Compound; Symmetry; Case; Theory; Remark; Axial ⁹¹Zr hyperfine coupling b (A∥ = a + 2b) [MHz]
monoclinic ZrO2; P21/c; C on O's site next to F on O's site, charge 0, spin 1/2, on the O site with 4 Zr at a mean 2.21 Å and the O site with 3 Zr at a mean 2.09 Å, about C1 symmetry, nucleus: Zr with 6 O at 2.07 to 2.33 Å and 1 C at 2.20 Å, 2.2 Å from the atom with the most spin; DD-PBE0 on HSE06 geometries; "this charge is never the stable one; the isotropic part lacks core polarization"; -2.72
hafnium zirconate; No. 7; defect pair of Al incorporated on the Hf sublattice and a H interstitial, polar orthorhombic phase, Hf and Zr in alternate (001) planes, charge -1, spin 1/2, about C1 symmetry, nucleus: Zr with 7 O at 2.04 to 2.31 Å, 3.55 Å from the atom with the most spin; DD-PBE0 on HSE06 geometries; "hardly checked against measurements for such a metal; this charge is never the stable one; the orbital term is left out, and may be large; the isotropic part lacks core polarization"; 0.54